Computed values

Q: What does DFT-PBE give for PbCdSnTe3 [Cm] (ε_[100] = +4.5%, uniaxial)?
A: The energy relative to the unstrained cell is 4.879 meV/atom and the uniaxial stress, positive in tension is 0.982 GPa.

Q: What does DFT-r2SCAN give for beryllium monoxide [P4_2/mnm] ((001) in-plane biaxial strain of +2%)?
A: The energy relative to the unstrained cell is 7.459 meV/atom and the mean in-plane stress, positive in tension is 8.333 GPa.

Q: What does CHGNet 0.3.0 (machine-learned potential) give for Nb7Ni6 [R-3m] (+1% biaxial strain in the (0001) plane)?
A: The energy relative to the unstrained cell is 1.279 meV/atom and the mean in-plane stress, positive in tension is 1.407 GPa.

Task: estimate the SevenNet-0 (machine-learned potential) result for FeCo2 [C2/m] (+1.5% biaxial strain in the (001) plane).
Answer: energy relative to the unstrained cell 0.682 meV/atom and mean in-plane stress, positive in tension 0.292 GPa

Q: What does MACE-MPA-0 (machine-learned potential) give for HfCoNiSi2 [I-4m2] (-3% uniaxial strain along [001])?
A: The energy relative to the unstrained cell is 6.680 meV/atom and the uniaxial stress, positive in tension is -5.180 GPa.

Task: estimate the DFT-PBE result for cubic gallium(III) antimonide (ε_[001] = -1.6%, uniaxial).
Answer: energy relative to the unstrained cell 1.216 meV/atom and uniaxial stress, positive in tension -0.822 GPa

Q: What does PET-OMat-S (machine-learned potential) give for Ni4AgZn5 [P4/mmm] (-0.75% uniaxial strain along [110])?
A: The energy relative to the unstrained cell is 0.142 meV/atom and the uniaxial stress, positive in tension is -0.488 GPa.

Task: estimate the AM05 result for TaAg3 [Pm-3m] (ε_[111] = -1.5%, uniaxial) (remark: doubtful).
Answer: energy relative to the unstrained cell 1.659 meV/atom

Q: What does MEAM (force field) give for MnCo7 [Cmm2] (ε_[100] = +3%, uniaxial)?
A: The energy relative to the unstrained cell is 6.250 meV/atom and the uniaxial stress, positive in tension is 5.821 GPa.

Task: estimate the PET-OMat-S (machine-learned potential) result for CoNi2Si6 [P-3m1] (-3% biaxial strain in the (0001) plane).
Answer: energy relative to the unstrained cell 17.91 meV/atom and mean in-plane stress, positive in tension -7.845 GPa

Q: What does MACE-MPA-0 (machine-learned potential) give for SrCu4As2 [R-3m] ((0001) in-plane biaxial strain of -3%)?
A: The energy relative to the unstrained cell is 19.82 meV/atom and the mean in-plane stress, positive in tension is -6.434 GPa.

Task: estimate the PET-OMat-S (machine-learned potential) result for cobalt monoaluminide [P2_13] ((111) in-plane biaxial strain of +3.6%).
Answer: energy relative to the unstrained cell 22.24 meV/atom and mean in-plane stress, positive in tension 7.829 GPa